Simulation summary

Within r²SCAN, TlNbO4 (P2/c) (remark: without LO-TO splitting) is found to have a highest zone-center phonon frequency of 775 cm-1. Ti₄AlSnC₂ (No. 187) was studied in DFT-LDA, where its density of states within about 0.2 eV of the Fermi level equals 0.347 states/eV per atom. Li6Ag2B (Fm-3m) (on the lattice of Pd6Ag2B) was studied in SCAN, where its density of states within about 0.2 eV of the Fermi level equals 0.382 states/eV per atom. LaCu2P2 (I4/mmm) was studied in GGA-PBEsol (remark: without LO-TO splitting), where its highest zone-center phonon frequency equals 289 cm-1.